DFT results

ZnCdSn2P2As2 (space group C2), +1% axial strain in the [001] direction / PET-MAD-S 1.6 (machine-learned potential) / lowest optical phonon at the zone centre (negative if imaginary) 64.45 cm⁻¹
In3Ga2As4Bi (space group R3m) / r²SCAN / volume 28.0 Å³/atom
MoPt2Cu (space group P4/mmm) / SevenNet-l3i5 (machine-learned potential) / volume 14.9 Å³/atom
Ga3BN2P2 (space group P-4m2) / TASK / mean electron effective mass 0.22 m_e
VB3 (space group R-3m), at the lattice parameters of WB3 / r²SCAN+rVV10 / density of states within about 0.2 eV of the Fermi level 0.436 states/eV per atom
Ga3AlBP5 (space group R3m) / GGA-PBEsol / lowest optical phonon at the zone centre (negative if imaginary) 60.22 cm⁻¹
VZr2 (space group P6/mmm) / SevenNet-0 (machine-learned potential) (remark: without LO-TO splitting) / highest zone-center phonon frequency 197 cm-1
WAl (space group Pm-3m) / EAM (force field) / volume 16.3 Å³/atom
CaPdAu4 (space group F-43m) / DFT-LDA / formation energy -0.38 eV/atom
K4Pb2S2TeSe (space group Pm) / r²SCAN / static dielectric constant 9.3
Ta3CN2 (space group Amm2) / PET-OMat-S (machine-learned potential) / volume 11.7 Å³/atom
LuSbO3 (space group R3m) / GGA-PBEsol / mean electron effective mass 0.66 m_e
SrPtGe3 (space group I4mm), external pressure of 5 GPa / HSE12 / calculated band gap 0.00 eV; vs experiment: SrPtGe3 (BaNiSn3 type, I4mm) at ambient pressure: band gap 0 eV (a metal, no gap)
InGaAlVAs4 (space group Pm), +0.8% axial strain in the [100] direction / GGA-PBEsol / volume 24.0 Å³/atom
SrZn2Al2 (space group I4/mmm), at the lattice parameters of LaZn2Al2 / r²SCAN / resistivity times mean free path, ρλ (along c) 14.36 10⁻¹⁶ Ω m²
InAl3PSb3 (space group R3m) / HSE / lowest optical phonon at the zone centre (negative if imaginary) 43.24 cm⁻¹
KNa2P (space group Pmmn), +0.75% equibiaxial strain in (001) / GGA-PBEsol / volume 27.7 Å³/atom
HfZr2N4 (space group Cm) / GGA-PBEsol (remark: doubtful) / mean electronic relative permittivity 10.66 / long-wavelength refractive index (mean over directions) 3.266
NbAu (space group Pmma) / HSE / calculated band gap 0.00 eV
Hg3SSe2 (space group P3m1) / WC / formation energy -0.31 eV/atom
Ga2SiTe (space group I-42d) / r²SCAN / volume 25.8 Å³/atom
MgBeZn4Se6 (space group P3m1) / r²SCAN / calculated band gap 2.20 eV
Hf2VS3Se3 (space group P3m1) / optB88-vdW / net magnetic moment 0.12 μB/atom
Ca2MgZn3 (space group R-3m) / GGA-PBEsol / density of states within about 0.2 eV of the Fermi level 0.603 states/eV per atom / Drude plasma energy (mean over directions) 5.492 eV / Drude plasma energy (in the basal plane) 5.593 eV / Drude plasma energy (along c) 5.285 eV / resistivity times mean free path, ρλ (mean over directions) 11.01 10⁻¹⁶ Ω m² / resistivity times mean free path, ρλ (in the basal plane) 11.09 10⁻¹⁶ Ω m²